DFT results

r²SCAN+rVV10 gives a lone Zn ad-atom directly on ZrN(100), with no layer in between (remark: the program warned about an electronic state) a distance to the nearest N atom (at the easiest hop's saddle) of 2.96 Å, a height above the clean surface's outermost atom (at the easiest hop's saddle) of 2.41 Å, a Bader charge (at the easiest hop's saddle) of -0.32 e and a magnitude of its Hirshfeld spin moment (at the easiest hop's saddle) of 0.20 μB.

r²SCAN+rVV10 predicts that a single W atom adsorbed on the Cu(111) surface at 1/4 ML N coverage (remark: the adatom is metastable, as it's lower once it enters or rearranges the surface; the added element's arrangement is assumed) has a distance to the nearest N atom (at its lowest site) of 1.83 Å, a height above the clean surface's outermost atom (at its lowest site) of 1.16 Å, a Bader charge (at its lowest site) of 1.94 e and a magnitude of its Hirshfeld spin moment (at its lowest site) of 0.49 μB.

r²SCAN+rVV10 gives an isolated Fe adatom on clean β-Si₃N₄(0001) (remark: the surface is metastable, as it has a lower form) a distance to the nearest N atom (at its lowest site) of 1.98 Å, a height above the clean surface's outermost atom (at its lowest site) of 0.09 Å, a Bader charge (at its lowest site) of 0.99 e and a magnitude of its Hirshfeld spin moment (at its lowest site) of 3.06 μB.